First-principles data

Within DFT-r2SCAN, CaBiF7 (Pmmn) is found to have a V_avg (vs. Li, lower cutoff 1.5 V) of 3.93 V, a specific capacity Q for Li at potentials ≥ 1.5 V of 351 mAh/g and a volume change on Li uptake down to 1.5 V of 8 %.

CsKVF7 (Pmmn) was studied in r2SCAN+U, where its V_avg (vs. Li, lower cutoff 1.5 V) equals 3.22 V, its specific capacity Q for Li at potentials ≥ 1.5 V equals 264 mAh/g and its volume change on Li uptake down to 1.5 V equals 1 %.

NaInF4 (I41/amd) (metal: Li, role: cathode) was studied in DFT-r2SCAN, where its V_avg (vs. Li, lower cutoff 1.5 V) equals 2.53 V, its specific capacity Q for Li at potentials ≥ 1.5 V equals 376 mAh/g and its volume change on Li uptake down to 1.5 V equals 37 %.